Calculated properties

r2SCAN+rVV10 run on amorphous InGaZnO4 with 6.9 OH per nm², etch step *In + *OH + HF(g) + NH3(g) → *In-F + H2O(g) + NH3(g) (HF turning OH into H2O, with NH3 as the proton's relay, with its F going to In), 1.16 nm² cell (remark: one patch of a glass that a learned potential made; the saddle covers only a later part of the step; the surface is metastable, as it has a lower form) finished: interatomic In-F distance in the activated complex (bond made by the reaction) = 2.11 Å, interatomic N-H distance in the activated complex (bond made by the reaction) = 1.03 Å, interatomic O-H distance in the activated complex (bond made by the reaction) = 1.26 Å, fluorine-hydrogen distance in the transition-state geometry, for the bond that breaks = 1.82 Å, nitrogen-hydrogen distance in the transition-state geometry, for the bond that breaks = 1.25 Å, oxygen-indium distance in the transition-state geometry, for the bond that breaks = 2.36 Å